DFT results

With r2SCAN meta-GGA, we obtain for an O atom (bonded to 2 In and 1 Ga; 3.79 Å from the defect) at an O vacancy with one H 3.1 Å away (charge -1; as H on metal; the missing O was bonded to 1 Ga and 2 Zn; the metals nearest to the vacant site are Zn at 1.6 Å, Ga at 1.6 Å, Zn at 2.2 Å, Zn at 2.6 Å and In at 3.3 Å) in a-In–Ga–Zn–O with cation ratio In:Ga:Zn = 2:1:1 (remark: not checked against measurements; a learned potential made the glass; the structure isn't a minimum in HSE06; it may ionize in a larger cell; metals trap two of the electrons, and in HSE06 such forms are almost never as stable as charge +1; without the cell's charged background, about 0.2 eV higher per unit of positive charge; with the core hole its sign may differ) an initial-state O 1s binding-energy shift (relative to its element's mean in the defect-free film) of -0.11 eV and an initial-state O 1s binding-energy shift (relative to the same atom without the defect) of -0.08 eV.

With r2SCAN meta-GGA, we obtain for LiNbO3 (R3c, #161) (LiNbO3-type, equal tensile stress in all directions) (remark: past the first instability in r2SCAN) a hydrostatic tensile stress (at 4% mean linear strain) of 8.78 GPa.

Calculations on vacancy-mediated diffusion of substitutional Si paired with a vacancy on the Ru sublattice along the Σ3 (112)[1-10] symmetric tilt boundary of CsCl-type RuAl with r2SCAN meta-GGA (remark: not checked against measurements; the defect's lowest form includes an antisite, and might come apart) yield a segregation energy from the same defect in bulk RuAl (negative if bound) of -1.35 eV.

Calculations on SiGe (F-43m) with Mg replacing 3.12% of the Si atoms (7.3×10²⁰ cm⁻³) (ordered alloy, neutral dopants in a periodic supercell, undoped r2SCAN lattice parameters, without SOC) with r2SCAN meta-GGA (remark: not checked against measurements; the moment in the relaxation may come from a coarse k-mesh) yield a magnetic moment per dopant of 0.15 μB.

Calculations on an O atom (bonded to 3 In and 1 Zn at 1.96 to 2.21 Å) in In-Zn-O in the amorphous phase (In:Zn at. ratio 2:1) (melt-quench model no. 4, without defects) with LAK on r2SCAN geometries (remark: such values missed their lab check; a learned potential made the glass) yield a quadrupole coupling C_Q of ¹⁷O of 1.73 MHz.

Calculations on a N_i-V_Al pair in Al5W (P6322, #182) (one Al removed from the 2d site) with r2SCAN meta-GGA (remark: probably only metastable against splitting into two defects) yield a relaxation volume (216-site supercell) of 2.0 Å³, a distance from the defect atom to the nearest Al atom of 1.90 Å and a distance from the N defect atom to the center of the vacant site of 2.13 Å.

Calculations on a Si_Al-Zn_Al pair in corundum (Al2O3) (charge -1, spin 1/2, about C1 symmetry, nucleus: Zn with 6 O at 1.92 to 2.20 Å, part of the defect, 3.48 Å from the atom with the most spin) with DD-PBE0 on HSE06 geometries (remark: this charge is never the stable one; the isotropic part lacks core polarization) yield an isotropic ⁶⁷Zn hyperfine coupling a of 5.52 MHz and an axial ⁶⁷Zn hyperfine coupling b (A∥ = a + 2b) of 0.25 MHz.

With ωB97M-V//ωB97X-D3(BJ), we obtain for the gas-phase oxidative addition MoHCp(CO)2 + CH4 → MoH2(CH3)Cp(CO)2 (remark: this method missed its lab check on activation energies) an activation enthalpy at 298 K (from separated reactants, singlet path) of 9.2 kJ/mol.

With r2SCAN meta-GGA, we obtain for an O vacancy with added N near the interface of amorphous ZrO2 on amorphous SiO2 (0.3 Å into the amorphous ZrO2 from interface 1) (remark: one site in one model; shallow levels aren't counted; the defect moves or rebonds away from this site; includes a wider rearrangement of the stack; a charge that is stable in HSE06 wasn't tried in r2SCAN) a stable charge with the Fermi level at the VBM of amorphous ZrO2 of 2 e and a stable charge with the Fermi level at the CBM of amorphous ZrO2 of -1 e.

With r2SCAN + T-matrix and Boltzmann transport, we obtain for Fe_i in zinc-blende Ge0.5Si0.5 (F-43m, #216) (modeled as ordered, net defect charge +1 e, N↑ − N↓ = 3, scattering by free carriers omitted) (remark: this method missed its lab check on dopants that give free carriers; leaves out scattering by the defect's spin or reorientation; rough, as its electronic state depends on the k-points; the real, disordered material conducts heat much less well) a lattice thermal conductivity at 300 K (1e17 defects/cm³) of 127 W/(m K), a lattice thermal conductivity at 300 K (1e18 defects/cm³) of 124 W/(m K), a lattice thermal conductivity at 300 K (1e19 defects/cm³) of 102 W/(m K), a lattice thermal conductivity at 300 K (1e20 defects/cm³) of 55.3 W/(m K) and a lattice thermal conductivity at 300 K (1e21 defects/cm³) of 21.8 W/(m K).

Calculations on polar orthorhombic (Pca21) Hf0.5Zr0.5O2 with Si on 3.12% of the cation sites and uncompensated vacancies on 3.12% of the O sites (stress-free, one quasi-random Zr16Hf15SiO62 cell, uniform polarization reversal through the tetragonal structure) with DFT (PBEsol) (remark: the same calculation in r2SCAN+rVV10 missed its lab check; real films switch at far lower fields) yield an intrinsic coercive field from the path's steepest slope (forward) of 8.2 MV/cm and an intrinsic coercive field from the path's steepest slope (backward) of 5.7 MV/cm.

Calculations on an O atom (bonded to 3 Ga; 3.75 Å from the defect) at interstitial H (charge +1; as a hydroxyl; nearest metals Ga at 2.5 Å, In at 2.6 Å, Ga at 2.6 Å, In at 2.6 Å and Ga at 2.7 Å) in In-Ga-O in the amorphous phase (In:Ga at. ratio 1:5) with HSE06 on r2SCAN geometries (remark: such values missed their lab check; a learned potential made the glass) yield a quadrupole coupling C_Q of ¹⁷O of 4.57 MHz.